Simulation summary

r2SCAN gives FeNi₈Si₂ (space group Immm, #71) a states at the Fermi level per eV per atom of its element (Fe 3d) of 0.29, a states at the Fermi level per eV per atom of its element (Ni 3d) of 0.57 and a states at the Fermi level per eV per atom of its element (Si 3p) of 0.19.